Computed values

compound & case & theory & result \\
\hline
gaseous AlH(OH)⁻ & singlet, anion of: hydrido(hydroxo)aluminium & ωB97X-D3(BJ) & Hirshfeld partial charge on aluminum -0.31 e; Hirshfeld atomic charge of the terminal H on the Al centre -0.30 e; charge on the hydroxy group from Hirshfeld population analysis -0.39 e \\
gaseous AlMe(OMe)⁺ & singlet, cation of: methoxo(methyl)aluminium & ωB97X-D3(BJ) & Hirshfeld partial charge on aluminum 1.01 e; sum of Hirshfeld atomic charges over the CH3 ligand 0.06 e; Hirshfeld (stockholder) charge of coordinated methoxide -0.08 e \\
gaseous AlMe2Ph & name: dimethyl(phenyl)aluminium & ωB97X-D3(BJ) & Hirshfeld partial charge on aluminum 0.58 e; stockholder (Hirshfeld) charge on each methyl ligand -0.19 e; Hirshfeld charge on the phenyl ligand -0.20 e \\
gaseous AlH(SMe)⁻ & singlet, anion of: hydrido(methanethiolato)aluminium & ωB97X-D3(BJ) & Hirshfeld partial charge on aluminum -0.28 e; Hirshfeld atomic charge of the terminal H on the Al centre -0.26 e; Hirshfeld charge on the methanethiolato ligand -0.46 e \\
gaseous AlF2Cl⁺ & doublet, cation of: chlorodifluoroaluminium & ωB97X-D3(BJ) & Hirshfeld partial charge on aluminum 0.99 e; net charge on each F atom from Hirshfeld population analysis -0.23 e; Hirshfeld partial charge on chlorine 0.46 e; Al Hirshfeld spin population 0.02; Hirshfeld atomic spin population of each F 0.01; Cl Hirshfeld spin population 0.95 \\
gaseous AlMe3(SMe2) & name: (dimethyl sulfide)trimethylaluminium & ωB97X-D3(BJ) & Hirshfeld partial charge on aluminum 0.40 e; stockholder (Hirshfeld) charge on each methyl ligand -0.24 e; Hirshfeld charge on the dimethyl sulfide ligand 0.32 e \\
gaseous AlH(nBu)⁻ & singlet, anion of: butylhydridoaluminium & ωB97X-D3(BJ) & Hirshfeld partial charge on aluminum -0.29 e; Hirshfeld atomic charge of the terminal H on the Al centre -0.26 e; Hirshfeld charge on the butyl ligand -0.45 e \\
gaseous AlClI⁺ & singlet, cation of: chloroiodoaluminium & ωB97X-D3(BJ) & Hirshfeld partial charge on aluminum 0.81 e; Hirshfeld partial charge on chlorine -0.01 e; Hirshfeld partial charge on iodine 0.20 e \\
gaseous AlBr3(SMe2)⁻ & doublet, in loosely held pieces, anion of: tribromo(dimethyl sulfide)aluminium & ωB97X-D3(BJ) & Hirshfeld partial charge on aluminum 0.27 e; least positive bromine partial atomic charge (Hirshfeld) -0.31 e; most positive Hirshfeld charge on a single Br atom -0.30 e; Al Hirshfeld spin population 0.00; Hirshfeld atomic spin population of each Br 0.00 \\
gaseous AlBr & name: aluminium monobromide & ωB97X-D3(BJ) & Hirshfeld partial charge on aluminum 0.24 e; Hirshfeld partial charge on bromine -0.24 e \\
gaseous AlH2(OSiH3) & name: dihydrido(siloxo)aluminium & ωB97X-D3(BJ) & Hirshfeld partial charge on aluminum 0.60 e; partial charge (Hirshfeld) per terminal H on the central Al -0.16 e; Hirshfeld charge on the siloxo ligand -0.29 e \\
gaseous AlMe2(Me-amd)⁺ & doublet, cation of: (N,N'-dimethylacetamidinato)dimethylaluminium & ωB97X-D3(BJ) & Hirshfeld partial charge on aluminum 0.56 e; stockholder (Hirshfeld) charge on each methyl ligand -0.14 e; Hirshfeld charge on the N,N'-dimethylacetamidinato ligand 0.73 e; Al Hirshfeld spin population 0.02; Hirshfeld fragment spin population per methyl ligand 0; Hirshfeld spin population on the N,N'-dimethylacetamidinato ligand 0.97 \\
gaseous AlH(nPr)⁻ & singlet, anion of: hydrido(propyl)aluminium & ωB97X-D3(BJ) & Hirshfeld partial charge on aluminum -0.27 e; Hirshfeld atomic charge of the terminal H on the Al centre -0.27 e; Hirshfeld charge on the propyl ligand -0.46 e \\
gaseous AlH2(PH3)⁻ & singlet, anion of: dihydrido(phosphine)aluminium & ωB97X-D3(BJ) & Hirshfeld partial charge on aluminum -0.44 e; partial charge (Hirshfeld) per terminal H on the central Al -0.26 e; sum of Hirshfeld atomic charges over the phosphine ligand -0.06 e \\
gaseous AlH2(OMe) & name: dihydrido(methoxo)aluminium & ωB97X-D3(BJ) & Hirshfeld partial charge on aluminum 0.56 e; partial charge (Hirshfeld) per terminal H on the central Al -0.16 e; Hirshfeld (stockholder) charge of coordinated methoxide -0.25 e \\
gaseous Al(O)H & name: hydridooxoaluminium & ωB97X-D3(BJ) & Hirshfeld partial charge on aluminum 0.69 e; Hirshfeld partial charge on oxygen -0.59 e; Hirshfeld partial charge on hydrogen -0.10 e \\